compound & system & method & remark & result \\
\hline
thermally driven Mo ALD on the Mo(110) substrate with dicarbonyl(cyclopentadienyl)nitrosylmolybdenum dosed first, CH$_{3}$CH$_{2}$I second and H$_{2}$ third & doses: 10 Pa for 2 s then 100 Pa for 10 s then 100 Pa for 10 s, with 5 s purges & a mean-field microkinetic model on r2SCAN+rVV10//rev-vdW-DF2 (worse than guessing on published processes) & this model missed its lab check; the model has no sink for the precursor's carbon, so any that stays limits growth; no growth of Mo, with solid C favoured; that may be false, as this functional puts deposition too far uphill & net Mo deposition per ALD cycle at 100 °C 0.00 atoms/nm²; net Mo deposition per ALD cycle at 200 °C 0.00 atoms/nm²; net Mo deposition per ALD cycle at 300 °C 0.00 atoms/nm² \\
thermal ALD of MoSi2 on Si-terminated tetragonal MoSi2(112) from MoH2Cp2, then SiH2I2 & doses: 10 Pa for 2 s then 100 Pa for 10 s, with 5 s purges & a mean-field microkinetic model on rev-vdW-DF2 (worse than guessing on published processes) & this model missed its lab check; growth from the precursor alone may be false; the model has no sink for the precursor's carbon, so any that stays limits growth; some by-products' volatility is assumed; saturation is unsure, as dense layers rebuild the surface; no growth of MoSi2, with solid SiC favoured; that may be false, as this functional puts deposition too far uphill & net Mo deposition per ALD cycle at 100 °C 0.00 atoms/nm²; net Si deposition per ALD cycle at 100 °C 0.00 atoms/nm²; net Mo deposition per ALD cycle at 300 °C 0.00 atoms/nm²; net Si deposition per ALD cycle at 300 °C 0.00 atoms/nm²; net Mo deposition per ALD cycle at 400 °C 0.00 atoms/nm²; net Si deposition per ALD cycle at 400 °C 0.00 atoms/nm² \\